Simulation summary

Within r2SCAN+rVV10, Sn3Te2Se (P-3m1) is found to have a density of states at the Fermi level of 0.005 per eV per atom.